DFT results

Within TASK, monoclinic RbAuO2 (C2/m) is found to have an optical reflectivity at a wavelength of 589 nm of 12.26 %, a n(589 nm) of 2.077, an imaginary part of the refractive index at 589 nm of 0.011, a n(193 nm) of 1.397 and an imaginary part of the refractive index at 193 nm of 0.267.
Within r²SCAN+D3(BJ), LiBa2NS (P4/mmm) is found to have an optical reflectivity at a wavelength of 589 nm of 18.15 %, a n(589 nm) of 2.435, an imaginary part of the refractive index at 589 nm of 0.318, a n(193 nm) of 2.176 and an imaginary part of the refractive index at 193 nm of 1.393.
Within G0W0+BSE, cubic Rb2NaAlCl6 (Fm-3m) is found to have an optical reflectivity at a wavelength of 589 nm of 6.505 % and a n(589 nm) of 1.685.
tetragonal MgZn3O4 (I4/mmm) was studied in HSE06+BSE, where its optical reflectivity at a wavelength of 589 nm equals 12.60 % and its n(589 nm) equals 2.101.
Within r²SCAN, tetragonal P3O4Br (P4/mmm) is found to have an optical reflectivity at a wavelength of 589 nm of 35.80 %, a n(589 nm) of 3.747, an imaginary part of the refractive index at 589 nm of 0.901, a n(193 nm) of 1.983 and an imaginary part of the refractive index at 193 nm of 2.022.
Within LDA, CaMg2NBi (P4/mmm) (on the lattice of CaMg2NSb) is found to have an optical reflectivity at a wavelength of 589 nm of 41.39 %, a n(589 nm) of 4.189, an imaginary part of the refractive index at 589 nm of 1.291, a n(193 nm) of 1.312 and an imaginary part of the refractive index at 193 nm of 2.136.
Within optPBE-vdW, orthorhombic SnCdSe2 (Pmmn) (using the SnZnSe2 cell parameters) is found to have an optical reflectivity at a wavelength of 589 nm of 50.20 %, a n(589 nm) of 4.365, a n(193 nm) of 1.262 and an imaginary part of the refractive index at 193 nm of 1.838.
cubic SrMgAlNbO6 (F-43m) was studied in G0W0+BSE, where its optical reflectivity at a wavelength of 589 nm equals 12.92 % and its n(589 nm) equals 2.122.